First-principles data

AlInAsSb [#25], under 0.5 GPa pressure by r2SCAN => maximum first-shell bond length around aluminum 2.648 angstrom, volumetric strain -0.859 %